First-principles data

## Zr5Cu3 [P4/mmm], +0.5% biaxial strain in the (001) plane
r²SCAN results
near-Fermi-level density of states (DOS, window half-width ≈ 0.2 eV): 0.810 states/eV per atom
E_strain: 0.419 meV atom⁻¹
average in-plane stress (σxx + σyy)/2 (tensile > 0): 0.634 GPa

## TiWPb2O6 [C2/m]
GGA-PBEsol results
near-Fermi-level density of states (DOS, window half-width ≈ 0.2 eV): 0.383 states/eV per atom

## Heusler SnCuNi2, +3% strain along the [110] axis, no transverse cell relaxation
r²SCAN results
near-Fermi-level density of states (DOS, window half-width ≈ 0.2 eV): 0.541 states/eV per atom
mean carrier speed at the Fermi energy: 6.223 10⁵ m/s
E_strain: 9.013 meV atom⁻¹
uniaxial normal stress (compression negative): 7.133 GPa

## Fe2SmC2 [I4/mmm]
AM05+U results
near-Fermi-level density of states (DOS, window half-width ≈ 0.2 eV): 0.715 states/eV per atom
spin polarization around the Fermi energy: 19.86 %
largest atomic spin magnetic moment: 5.151 μ_B

## antimony monophosphide [C2/m], at 2 gigapascals
GGA-PBEsol results
near-Fermi-level density of states (DOS, window half-width ≈ 0.2 eV): 0.275 states/eV per atom
mean carrier speed at the Fermi energy: 8.407 10⁵ m/s

## CrFe3Te4 [P-43m]
r²SCAN results
near-Fermi-level density of states (DOS, window half-width ≈ 0.2 eV): 1.002 states/eV per atom
spin polarization around the Fermi energy: -13.64 %
largest atomic spin magnetic moment: 3.154 μ_B

## GaCo3 [I4/mmm]
GGA-PBEsol results
near-Fermi-level density of states (DOS, window half-width ≈ 0.2 eV): 1.490 states/eV per atom
mean carrier speed at the Fermi energy: 1.980 10⁵ m/s
spin polarization around the Fermi energy: -74.97 %
largest atomic spin magnetic moment: 1.541 μ_B

## Ge6Si3C [R3m]
GFN1-xTB (tight binding) results
near-Fermi-level density of states (DOS, window half-width ≈ 0.2 eV): 0.106 states/eV per atom

## Ta2MoS4Se2 [P3m1]
HSE06+D3(BJ) results
near-Fermi-level density of states (DOS, window half-width ≈ 0.2 eV): 0.431 states/eV per atom

## Ti6CSb [R-3]
optB88-vdW results
near-Fermi-level density of states (DOS, window half-width ≈ 0.2 eV): 0.695 states/eV per atom

## SnYGe [P63/mmc]
OFR2 results
remark: doubtful
near-Fermi-level density of states (DOS, window half-width ≈ 0.2 eV): 0.516 states/eV per atom

## SnAlPt2Ca [P4/nmm], uniaxial strain ∥ [110]: +2%
rSCAN results
near-Fermi-level density of states (DOS, window half-width ≈ 0.2 eV): 0.514 states/eV per atom

## W8Cu [I4/mmm]
SG4 results
near-Fermi-level density of states (DOS, window half-width ≈ 0.2 eV): 0.764 states/eV per atom

## NiNb2HfSi4 [Pm]
GGA-PBEsol results
near-Fermi-level density of states (DOS, window half-width ≈ 0.2 eV): 0.386 states/eV per atom

## Ba3Zn4Ge2 [C2/m]
WC results
near-Fermi-level density of states (DOS, window half-width ≈ 0.2 eV): 0.625 states/eV per atom

## Pd3Se4 [C2/m], uniaxial strain ∥ [100]: -1.5%
GAM results
near-Fermi-level density of states (DOS, window half-width ≈ 0.2 eV): 0.484 states/eV per atom

## Hf4CrN5 [R-3m]
r²SCAN results
near-Fermi-level density of states (DOS, window half-width ≈ 0.2 eV): 0.276 states/eV per atom
spin polarization around the Fermi energy: -20.07 %
largest atomic spin magnetic moment: 2.421 μ_B

## AgTbLa2 [Imm2]
GGA-PBEsol results
remark: not the ground state
near-Fermi-level density of states (DOS, window half-width ≈ 0.2 eV): 2.756 states/eV per atom
mean carrier speed at the Fermi energy: 1.143 10⁵ m/s
spin polarization around the Fermi energy: -58.83 %
largest atomic spin magnetic moment: 5.929 μ_B
relative energy vs. the I4/mmm polymorph: 21.38 meV atom⁻¹

## CuNb2 [P63/mmc]
optPBE-vdW results
near-Fermi-level density of states (DOS, window half-width ≈ 0.2 eV): 0.942 states/eV per atom

## WMoP2As2 [Cm], +2.25% biaxial strain in the (010) plane, other dimensions held
GGA-PBEsol results
near-Fermi-level density of states (DOS, window half-width ≈ 0.2 eV): 0.182 states/eV per atom
E_strain: 20.20 meV atom⁻¹
average in-plane stress (σxx + σyy)/2 (tensile > 0): 8.882 GPa

## Mg3AgFe2 [P4/mmm]
r²SCAN results
near-Fermi-level density of states (DOS, window half-width ≈ 0.2 eV): 0.530 states/eV per atom
spin polarization around the Fermi energy: -42.36 %
largest atomic spin magnetic moment: 2.784 μ_B

## Sc2Ru3Co [R-3m], +2% uniaxial strain along [0001]
WC results
near-Fermi-level density of states (DOS, window half-width ≈ 0.2 eV): 0.921 states/eV per atom
spin polarization around the Fermi energy: -22.94 %
largest atomic spin magnetic moment: 0.492 μ_B

## Mo8NbTa [P4/m]
vdW-DF-C09 results
near-Fermi-level density of states (DOS, window half-width ≈ 0.2 eV): 0.515 states/eV per atom

## Fe2RuCr [P4/mmm], +2.4% strain along the [110] axis, no transverse cell relaxation
GGA-PBEsol results
remark: doubtful
near-Fermi-level density of states (DOS, window half-width ≈ 0.2 eV): 1.157 states/eV per atom
mean carrier speed at the Fermi energy: 3.313 10⁵ m/s
spin polarization around the Fermi energy: -30.28 %
largest atomic spin magnetic moment: 1.429 μ_B
E_strain: 8.696 meV atom⁻¹
uniaxial normal stress (compression negative): 9.966 GPa